Compound, Case, Functional, Remark, Average F-Y ICOHP for added F bonded to 4 Y (at least one of them more than 0.6 Å above the F) [eV], Mean ICOBI per F–Y bond for added F coordinated to 4 Y and lying more than 0.6 Å below at least one of them
"fluorinated bixbyite Y2O3(111), with 3.1 bridging F per nm², after adsorbing 2.1 HF per nm²", 1.94 nm² cell, r2SCAN+rVV10, from a provisional projection, -2.29, 0.22